{"compound": "CrMo4", "space_group": "P-1, no. 2", "method": "r2SCAN-L", "DOS within ~0.4 eV of E_F [states/eV per atom]": 0.732}
{"compound": "CuPt2Si", "space_group": "P4/mmm, no. 123", "method": "rSCAN", "remark": "doubtful: it includes the strain energy of another functional's geometry", "ΔE_f [eV atom⁻¹]": -0.33}
{"compound": "stannite Cu2HgS4Sn", "system": "-2% [110] uniaxial strain", "method": "PBEsol", "atomic volume [Å³ per atom]": 20.7}
{"compound": "S3SbSc3", "space_group": "Cm, no. 8", "method": "HSE06", "electron effective mass [m_0]": 2.57}
{"compound": "AlTiZn", "space_group": "P-6m2, no. 187", "method": "HSE06", "ΔE_f [eV atom⁻¹]": -0.32}
{"compound": "Si8TaTi3", "space_group": "C222, no. 21", "method": "r2SCAN", "average distance between Ta and its 10 nearest neighbours [angstrom]": 2.693}
{"compound": "cuprite (Cu2O)", "method": "vdW-DF-cx", "theoretical energy gap [eV]": 0.50, "observed": "band gap 2.0 eV (cuprite)"}
{"compound": "TiMo4AlC2", "space_group": "P-6m2", "method": "HSE06", "minimum optical phonon frequency ω_min at the Γ point (imaginary modes negative) [1/cm]": 52.02}
{"compound": "2H-NbS2", "space_group": "P63/mmc", "system": "+3% uniaxial strain along [11-20]", "method": "HISS", "theoretical energy gap [eV]": 0.00, "observed": "unstrained NbS2 (2H, P63/mmc): band gap 0 eV (a metal, no gap)"}
{"compound": "Mo2S4Te2W", "space_group": "Cm, no. 8", "system": "+1% [010] uniaxial strain", "method": "rVV10", "lattice parameter along the a axis [angstrom]": 13.36, "lattice parameter b [angstrom]": 3.372, "cell length c [angstrom]": 10.29, "density [g/cm^3]": 6.571, "nearest-neighbor distance averaged over all atoms [angstrom]": 2.501, "shortest S nearest-neighbour distance [angstrom]": 2.413}
{"compound": "V2Fe", "space_group": "Fmmm", "method": "LDA", "net magnetization [μ_B/atom]": 0.31}
{"compound": "H2NNa", "space_group": "Pmmn, no. 59", "method": "r2SCAN", "minimum optical phonon frequency ω_min at the Γ point (imaginary modes negative) [1/cm]": -26.71, "orientationally averaged electronic relative permittivity ε_r,∞": 2.691, "orientationally averaged refractive index in the long-wavelength limit": 1.640}
{"compound": "MoRh6Si", "space_group": "P4/mmm, no. 123", "method": "PBEsol", "DOS within ~0.2 eV of E_F [states/eV per atom]": 0.634}
{"compound": "Al2Co3V", "space_group": "P4/mmm, no. 123", "system": "+2.4% [001] uniaxial strain", "method": "HISS", "DOS within ~0.2 eV of E_F [states/eV per atom]": 0.355, "spin polarisation of the electronic states near the Fermi level [%]": -11.82, "largest atomic spin magnetic moment [μ_B]": 1.697}
{"compound": "AgCd2GaSe4", "space_group": "Pmn21, no. 31", "system": "in the AgCd2GaS4 lattice", "method": "r2SCAN", "remark": "without LO-TO splitting", "top zone-centre optical mode [1/cm]": 296}
{"compound": "Ir3Ru3W2", "space_group": "Amm2, no. 38", "method": "PET-OMAD-S (machine-learned potential)", "ΔE_f [eV atom⁻¹]": -0.27}